First-principles data

r2SCAN meta-GGA predicts that Na$_2$S$_3$ScSeY (space group #160) has a modulus of rigidity of 34 GPa and a Young's modulus of 83 GPa.

HSE06, of the electrons alone, at long wavelengths predicts that Li$_2$Nb$_4$O$_{11}$ (space group #9) has an index of refraction (n) of 2.136 and a birefringence δ of 0.110.

r2SCAN meta-GGA gives Cu$_3$Ga$_5$La$_2$ (space group #99) a r2SCAN square-wire resistivity ρ (w = 8 nm, T = 300 K) of 31.0 μΩ·cm.

HSE06 hybrid DFT gives As$_2$Si$_5$ (space group #12) (temperature: 300) a maximum directional lattice thermal conductivity κ$_{lat}$ at room temperature (BTE with HSE06 force constants) of 58.02 W/m-K, a κ$_L$,avg (300 K, isotopically pure, BTE, HSE06) of 33.56 W/m-K, a 4ph share of the total scattering rate of heat-carrying phonons at room temperature (HSE06 phonon BTE) of 6.0 %, a κ-weighted median phonon MFP (HSE06, BTE, 300 K) of 263.0 nm, a phonon thermal conductivity along a at room temperature from the BTE with HSE06 force constants of 23.02 W/m-K and a BTE-calculated LTC along the b axis at room temperature using HSE06 of 58.02 W/m-K.

r2SCAN meta-GGA predicts that a (1 3 1)-oriented B$_5$Sc$_2$Ti surface (space group #63) has an E$_{surf}$ of 2.60 J m-2.

r2SCAN meta-GGA predicts that a (0 0 1)-oriented As$_3$S$_3$Tm$_4$ surface (space group #99) has an E$_{surf}$ of 0.70 J m-2.

Boltzmann equation in PET-MAD, on a structure that the potential relaxed and DFT didn't gives AuCa$_2$P (space group #11) (temperature: 300) a MLIP-BTE fraction of phonon thermal conductivity arising from intermode tunneling at room temperature of 7.34 %, a Γ$_{4ph}$/Γ$_{total}$ of heat-carrying modes (300 K, BTE, ML potential) of 9.3 %, a phonon MFP at 50% of cumulative κ$_L$ at room temperature from the Boltzmann transport equation with an MLIP of 35.5 nm, a κ$_L$ along a at room temperature (MLIP, BTE) of 2.27 W/m-K, a MLIP-BTE κ$_l$ ∥ b at room temperature of 2.36 W/m-K and a lattice contribution to the c-axis thermal conductivity at room temperature from Boltzmann transport theory with a machine learning potential (MLP) of 2.13 W/m-K.

DFT (PBEsol) predicts that a (10$\bar{1}$4)-oriented B$_2$CTi$_2$ surface (space group #194) has an E$_{surf}$ of 3.41 J m-2.

DD-r2SCANH with spin-orbit coupling predicts that AsNaS$_2$ (space group #9) has an energy by which the lowest direct gap exceeds the band gap with the DD-r2SCANH functional of 0.00 eV.

r2SCAN meta-GGA predicts that S$_{24}$Tm$_{19}$ (space group #12) has a r.m.s. velocity on the Fermi surface of 5.59 10⁵ m/s and an intermediate-to-minimum plasma frequency ratio of 4.4.

r2SCAN meta-GGA predicts that CsCuS$_2$ (space group #63) has a volume per atom of 33.9 Å³/atom.

Boltzmann equation in PET-MAD, on a structure that the potential relaxed and DFT didn't gives As$_2$MgZn$_2$ (space group #137) (temperature: 300) a direction-averaged lattice thermal conductivity at room temperature from the phonon BTE with a machine-learning interatomic potential of 0.93 W/m-K, a κ$_L$ along the highest-κ$_L$ direction (BTE, MLIP, 300 K) of 0.98 W/m-K, a phonon thermal conductivity κ$_{ph}$ in the direction where it is lowest, from the Boltzmann equation with an ML potential at room temperature of 0.85 W/m-K, a ratio of largest to smallest principal lattice thermal conductivity at room temperature from the phonon Boltzmann equation with a machine-learnt potential of 1.15, an isotopically pure mean κ$_L$ at room temperature (MLIP, BTE) of 0.94 W/m-K and a MLIP-BTE average phonon linewidth normalized by frequency at room temperature of 7.56 %.

r2SCAN meta-GGA predicts that AlN$_3$OSi$_2$ (space group #11) (temperature: 300, grain: 20) has a lattice contribution to the thermal conductivity at room temperature, maximized over direction (Boltzmann equation, r2SCAN functional) of 195.81 W/m-K, a Tr(κ$_L$)/3 of the isotopically pure material at room temperature (BTE, r2SCAN functional) of 120.81 W/m-K, a τ$_{4ph}$⁻¹/τ$_{tot}$⁻¹ for heat-carrying modes (r2SCAN-BTE, T = 300 K) of 2.5 %, a phonon mean free path at 50% cumulative lattice thermal conductivity at room temperature (BTE, r2SCAN) of 164.9 nm, an a-axis lattice thermal conductivity at room temperature (r2SCAN, phonon BTE) of 76.06 W/m-K and a phonon thermal conductivity along b at room temperature from r²SCAN Boltzmann transport calculations of 195.81 W/m-K.

r2SCAN meta-GGA predicts that Cs$_2$Te$_3$ (space group #36) has an E$_{form}$ of -0.92 eV/atom.

r2SCAN meta-GGA predicts that Cs$_4$O$_4$Sn (space group #218) has an incompressibility of 34 GPa.

a thermal average over PBEsol's bands (fitted to HSE06's, with spin-orbit coupling) predicts that Be$_3$Se$_4$Zn (space group #121) (carriers: holes) has a HSE06 hole conductivity mass m*$_{cond}$ of 0.635 m0.